Simulation summary

| crystal | space group | system | theory | remark | result |
|---|---|---|---|---|---|
| isolated Rh adatom on Al(111) | - | with any surface reaction taken into account | RPBE | the same calculation in r2SCAN+rVV10 missed its lab check; it reacts with the surface, and a lower structure may well be missing | binding energy against the free atom (positive if bound) 5.20 eV |
| hexagonal LaZnSn | P63/mmc | r2SCAN lattice parameters and atomic positions | r²SCAN | - | product ρλ of resistivity and mean free path (constant mean free path, along a) 74.9 ×10⁻¹⁶ Ω m²; product ρλ of resistivity and mean free path (constant mean free path, along c) 123 ×10⁻¹⁶ Ω m²; product ρλ of resistivity and mean free path (constant mean free path, from the conductivity's mean over directions) 86.1 ×10⁻¹⁶ Ω m² |
| aqueous Si(OSiH3)2(OH)-OSiH3 + H2F3⁻ reaction (Si–O cleavage, SiO2 cluster model) | - | plus 3 explicit H2O, etchant conc. 1 M, proceeding associatively | r²SCAN-D4/SMD//B3LYP-D4 | this method missed its lab check | Gibbs energy barrier at 25 °C (largest rise from the reactants or any minimum reached first) 39.9 kJ/mol; log10 of the Eyring rate per bond in s⁻¹ (25 °C, 1 mol/L of etchant) 5.8 |
| atomic Cl adsorbed on GaAs(100)-(2×2), ending in As-S pairs | - | 0.78/nm² coverage | ωB97M-V//r²SCAN+rVV10 | not checked against measurements | adsorption energy (negative if bound) -1.96 eV; adsorption energy (against half a free Cl2 molecule) -0.71 eV |
| Si-terminated bare CoSi2(111) surface (outermost trilayer Si-Co-Si) | - | Zn atom (in CH3Zn; bonded to C, and to Co of the surface) of reacted ZnMe2 (split into CH3Zn (on Co) and CH3 (on Si)), adsorption density 0.91 nm⁻² | PBEsol ΔSCF on r²SCAN+rVV10 geometries | not checked against measurements; other products may be lower | core-level Zn 2p3/2 binding-energy shift (relative to Zn bonded to 2 C in gaseous ZnMe2, after adding the adsorbate-free surface's work function) -2.20 eV |
| Si(100)-(2×1) slab fully H-capped at the dimers, one H per dimer atom | - | etch step H2O2(g) → H2O (near the surface, with no covalent bond to it) + O (on the site's own Ge and its neighbour Si), with the surface's Ge-Si (the named bond) parted (the first reaction of H2O2 near the Ge-Si dimer bond of (*Si)2(*SiH)GeH; Ge in place of the reacting Si atom), 1.18 nm^2 surface supercell | transition-state theory on r²SCAN+rVV10 | this method missed its lab check on barriers; another bond may react more easily | log10 of the rate of crossing the barrier in s⁻¹ (from the gas at 1 Torr, per free site, 25 °C) -6.2; log10 of the rate of crossing the barrier in s⁻¹ (from the gas at 1 Torr, per free site, 250 °C) -2.4; log10 of the rate of crossing the barrier in s⁻¹ (from the gas at 1 Torr, per free site, 600 °C) -0.3; log10 of the rate constant of crossing the barrier in s⁻¹ (from the adsorbed state, 25 °C) 0.2; log10 of the rate constant of crossing the barrier in s⁻¹ (from the adsorbed state, 250 °C) 5.2 |
| CO on the Al-terminated CuAl2(001) slab (θ phase, initial O adatom density 10.9 per nm²) | - | cell cross-section 1.46 nm^2 | rev-vdW-DF2 | this method missed its lab check on clean surfaces; the surface itself rearranges; the layer rearranges into a higher form than its reference, and a lower one may exist; an adsorbed state may be short-lived; the layer has a lower arrangement that the search missed; may include a further rebuilding of the surface | adsorption energy (negative if bound) -1.14 eV; change in adsorption energy from the clean surface (positive if weaker) -0.32 eV |
| Cu self-diffusion along the Σ5 (001) twist grain boundary in fcc Cu | - | - | RPBE | the same calculation in r2SCAN missed its lab check | migration barrier of the Cu vacancy (along [310]) 0.17 eV; migration barrier of the Cu vacancy (along [-130]) 0.19 eV; migration barrier of the Cu self-interstitial (along [310]) 0.17 eV; migration barrier of the Cu self-interstitial (along [-130]) 0.17 eV |
| amorphous-phase InGaZnO4 | - | O atom (bonded to 1 In, 2 Ga and 1 Zn; 2.55 Å from the defect) at an O vacancy holding one H (charge -1; as H on metal; the missing O was bonded to 2 Ga and 1 Zn; nearest metals Ga at 1.6 Å, Zn at 1.6 Å, Ga at 1.9 Å, Zn at 3.6 Å and Ga at 3.8 Å) | HSE06 on r²SCAN geometries | such values missed their lab check; a learned potential made the glass; metals trap two of the electrons, and in HSE06 such forms are almost never as stable as charge +1; includes a lasting rearrangement of the glass | quadrupole coupling C_Q of ¹⁷O 5.16 MHz |
| S on N's site in free-standing monolayer h-BN | - | - | dielectric-dependent range-separated hybrid r²SCAN | - | most stable charge with Fermi level in mid gap 1 e; highest stable charge 1 e; lowest stable charge -1 e |
| amorphous InGaZnO_x (In/Ga/Zn molar ratio 1/3/2) | - | O atom (bonded to 2 Ga and 1 Zn at 1.85 to 2.04 Å) (the higher in coupling of 2 such), pristine, quenched model 7 | HSE06 on r²SCAN geometries | such values missed their lab check; a learned potential made the glass | quadrupole coupling C_Q of ¹⁷O 4.38 MHz |
| CH3C(CH2)CH3 adsorbed on the Mo(111) surface | - | - | r²SCAN+rVV10//rev-vdW-DF2 | the same calculation in rev-vdW-DF2 missed its lab check on binding energies | harmonic free energy of adsorption at 10 Pa (200 °C) -0.39 eV; harmonic free energy of adsorption at 10 Pa (300 °C) -0.12 eV; harmonic free energy of adsorption at 10 Pa (400 °C) 0.15 eV |
| dissociation of adsorbed CH2NC(CH2)N into adsorbed CH2CN and CH2N on the Si-terminated NiSi2(111) surface | - | - | harmonic transition-state theory on rev-vdW-DF2 | this method missed its lab check on barriers | log10 of the forward rate constant in s⁻¹ (200 °C) 7.3; log10 of the forward rate constant in s⁻¹ (300 °C) 8.5; log10 of the forward rate constant in s⁻¹ (400 °C) 9.4; log10 of the backward rate constant in s⁻¹ (300 °C, per site at unit coverages) 9.5 |
| the reaction SiI2N(CH3)2* → N(CH3)2* + SiI2* on Si-terminated hexagonal MoSi2(10-11) | - | - | r²SCAN+rVV10//rev-vdW-DF2 | not checked against measurements; the surface itself rearranges | reaction energy (each species adsorbed separately) -0.47 eV |
| beta-silicon nitride | P63/m | Ti_{Si}-H_{i} pair, charge -1, Cs symmetry, local vibrational mode: the 3rd highest of 8 | r²SCAN | - | isotope shift of the harmonic wavenumber (¹⁵N in place of ¹⁴N at an N 2.12 Å from the defect's H) -1.7 cm-1 |
| first-order saddle point on the gas-phase ligand-exchange pathway from Si(CH3)4 + BH3 to SiH(CH3)3 + BH2CH3 | - | on the singlet potential energy surface | ωB97X-D3(BJ) | - | magnitude of the imaginary frequency 199 cm-1; Si-B distance (additional bond between the two reactants) 2.36 Å; Si-B Mayer bond order (additional bond between the two reactants) 0.27; total Hirshfeld charge on the first reactant's atoms 0.25 e |
| amorphous gallium zinc oxide with an atomic Ga:Zn ratio of 1:5 | - | Zn atom (bonded to 4 O; to 3 O without the defect; 2.71 Å from the defect) at an O vacancy holding one H (charge -1; as H on metal; the missing O was bonded to 1 Ga and 2 Zn; nearest metals Zn at 1.8 Å, Zn at 2.1 Å, Zn at 2.7 Å, Zn at 2.7 Å and Ga at 2.9 Å) | LAK on r²SCAN geometries | such values missed their lab check; a learned potential made the glass; metals trap two of the electrons, and in HSE06 such forms are almost never as stable as charge +1 | quadrupole coupling C_Q of ⁶⁷Zn 30.1 MHz |
| amorphous InGaZnO_x (In/Ga/Zn molar ratio 3/1/2) | - | Zn atom (bonded to 4 O; 3.99 Å from the defect) at interstitial H (charge +1; as a hydroxyl; nearest metals In at 2.6 Å, In at 2.7 Å, In at 2.8 Å, Ga at 2.8 Å and In at 2.9 Å) | HSE06 on r²SCAN geometries | such values missed their lab check; a learned potential made the glass | quadrupole coupling C_Q of ⁶⁷Zn 18.0 MHz |
| bare α-Al2O3(0001) | - | ordered monolayer of the thiol C12H26S (R-SH → RS* + H*, R = dodecyl, H* on a surface anion), 2.56 molecules per nm², 1 per cell | rev-vdW-DF2 | this kind of calculation missed its lab check; such changes were mostly too negative | change in work function on coating (the step in the vacuum level, with no band bending) 0.99 eV |
| tetragonal Ti2ReB2 | P4/mbm | r2SCAN lattice parameters and atomic positions | LAK | - | mean Fermi velocity 5.87 ×10⁵ m/s |
| amorphous form of AlOF | - | reaction Al(HCOO)3* → Al vacancy + Al(HCOO)3(g) at a top Al atom (originally bonded to 4 F and 2 O), after surface restructuring, in a cell of 1.39 nm² | ωB97M-V//r²SCAN+rVV10 | not checked against measurements; a state may be metastable; one site of one small amorphous model | desorption energy of the etch product 5.47 eV |
| PH3 adsorbed on Si-CH3-terminated a-SiO2 (4.1 Si-CH3 nm⁻²) | - | molecular adsorbate, areal density 0.69 nm⁻² | r²SCAN+rVV10 | one small patch, and a learned potential made the glass | deformation energy of the surface 0.00 eV; deformation energy of the adsorbate 0.00 eV; interaction energy of the deformed adsorbate and surface -0.30 eV; nonlocal dispersion term of the adsorption energy -0.18 eV; zero-point energy change on adsorption 0.03 eV; highest harmonic wavenumber of the adsorbate 2412 cm-1 |
| (Y, H) co-doped anatase TiO2 (2 Y_Ti + 2 H_i in 8 f.u.) | - | most stable ordering identified (P1), optimized at zero stress, undistorted anatase axes labeled so that a ≤ b, single-domain state at 0 K and fixed strain | DFT-LDA | the same calculation in r2SCAN+rVV10 missed its lab check; the anatase cell is partly reconstructed | permittivity between fields of ±1 MV/cm (along a) 42.0; polarization induced by 1 MV/cm (along a, in the stiffer sense) 3.62 μC/cm²; energy density stored at 1 MV/cm (along a, in the stiffer sense) 1.80 J/cm³; polarization induced by 1 MV/cm (along a, in the softer sense) 3.63 μC/cm²; energy density stored at 1 MV/cm (along a, in the softer sense) 1.81 J/cm³ |
| amorphous InGaZnO_x (In/Ga/Zn molar ratio 3/1/1) | - | O atom (bonded to 2 In and 1 Zn; 3.70 Å from the defect) at interstitial H (charge -1; as H on metal; nearest metals In at 1.9 Å, In at 2.0 Å, In at 2.7 Å, Zn at 2.9 Å and In at 3.2 Å) | LAK on r²SCAN geometries | such values missed their lab check; a learned potential made the glass; usually not the lowest form at this charge; includes a lasting rearrangement of the glass | quadrupole coupling C_Q of ¹⁷O 5.00 MHz |